Q: What does r2SCAN give for beta-HfNI?
A: The me* is 0.90 m0.

Q: What does r2SCAN give for rhombohedral As1 Li1 Mg4 Sb2 in R-3m?
A: The me* is 0.31 m0.

Q: What does r2SCAN+rVV10 give for double perovskite Ba2CdTeO6?
A: The me* is 0.27 m0.

Task: estimate the r2SCAN+rVV10 result for hexagonal As3 Ba3 Cu1 Li2 in P-6m2.
Answer: me* 0.80 m0

Q: What does r2SCAN give for cubic As2 Mn3 in Pn-3m?
A: The me* is 1.04 m0.

Task: estimate the HSE06 with spin-orbit coupling where it matters result for cubic ordered Mg0.25Zn0.75O in Pm-3m.
Answer: me* 0.25 m0

Q: What does r2SCAN+rVV10 give for orthorhombic As4 Ca3 In2 in Pnnm?
A: The me* is 0.13 m0.

Task: estimate the r2SCAN+rVV10 result for tetragonal As1 Br2 Hg2 Rb1 in P-4m2.
Answer: me* 0.14 m0

Task: estimate the r2SCAN result for orthorhombic Bi2 O6 W1 in Fmm2.
Answer: me* 1.50 m0

Task: estimate the r2SCAN result for Si2ON2 in Cc.
Answer: me* 0.48 m0

Q: What does r2SCAN+rVV10 give for monoclinic Se2 Si1 in P21/c?
A: The me* is 0.65 m0.

Q: What does r2SCAN give for orthorhombic Hg1 O4 Si2 in Imma?
A: The me* is 0.71 m0.

Q: What does r2SCAN give for orthorhombic Ba1 Cu2 O2 in Fmmm?
A: The me* is 0.33 m0.

Q: What does r2SCAN+rVV10 give for Rb2NaScCl6 in Fm-3m?
A: The me* is 3.90 m0.

Q: What does r2SCAN+D4 give for rhombohedral As1 Ga1 Ge3 in R-3m?
A: The me* is 0.13 m0.

Task: estimate the r2SCAN result for Hg2P3Cl in C2/c.
Answer: me* 0.37 m0

Q: What does r2SCAN+rVV10 give for hexagonal Ca1 N2 Ti1 in P63/mmc?
A: The me* is 0.38 m0.

Task: estimate the r2SCAN+rVV10 result for rhombohedral Ca3 S4 Sn1 in R3m.
Answer: me* 0.27 m0

Q: What does HSE06 with spin-orbit coupling where it matters give for Mg2NiH4 in P-421c (carriers: electrons)?
A: The me* is 0.72 m0.

Q: What does r2SCAN+rVV10 give for monoclinic Cl1 I1 Zr1 in C2/m?
A: The me* is 1.16 m0.

Q: What does r2SCAN+rVV10 give for GaPSeS3 in P21/c?
A: The me* is 1.21 m0.

Q: What does r2SCAN give for monoclinic Ga1 Ge1 P3 Zn1 in Cm?
A: The me* is 0.24 m0.

Task: estimate the r2SCAN+rVV10 result for TlInS2-III in P63/mmc.
Answer: me* 0.31 m0

Q: What does r2SCAN+rVV10 give for monoclinic Ca1 I4 Sn1 in P21/m?
A: The me* is 0.83 m0.

Q: What does HSE06 with spin-orbit coupling where it matters give for Ca3PN in Pm-3m?
A: The me* is 0.38 m0.

Q: What does r2SCAN give for orthorhombic O4 Pb1 Sr2 in Pbam?
A: The me* is 0.41 m0.

Q: What does r2SCAN give for Rb2ZrO3 in C2/m?
A: The me* is 0.72 m0.

Task: estimate the r2SCAN result for trigonal Mg2 N2 Sr1 in P-3m1.
Answer: me* 0.39 m0

Task: estimate the r2SCAN result for rhombohedral Li4 Mg1 P2 in R3m.
Answer: me* 0.40 m0

Q: What does r2SCAN give for orthorhombic K2 O2 in Cmce?
A: The me* is 1.12 m0.

Task: estimate the r2SCAN+D4 result for CuHS in P21.
Answer: me* 0.46 m0

Task: estimate the r2SCAN result for CdSiN2 in I-42d.
Answer: me* 0.33 m0